[hybrid DFT (HSE06)] hydrogen diffusion via Si⁰-Si³⁺-O in Si(110)/SiO₂ interface model H (entry 52, d(Si-Si) = 2.31 Å, ∠Si-O-Si = 146°) at a strain of +1.0% and a net charge of +1: energy of formation relative to the atom in the silicon crystal and an identically charged host = -1.70 eV, final-state energy relative to the initial state of the hop = 0.224 eV, migration energy = 1.30 eV
[PET-MAD (a learned potential)] Ga hop along O–Al–O (Al for Si⁴⁺, rough Si(001)/SiO₂ interface, q = -1, around site 19, θ(Si–O–Si) = 142°, 132°): energy of formation relative to the atom in the silicon crystal and an identically charged host = -0.263 eV, migration energy = 0.445 eV